Q: What does PBEsol give for F at the (10-12)[1-210] symmetric tilt grain boundary in hcp Ru (1.46 solute atoms per nm²) (remark: the same calculation in r2SCAN missed its lab check)?
A: The ΔE_seg of the lowest-energy segregation site vs. the most stable bulk Ru site (negative = favourable) is -1.17 eV.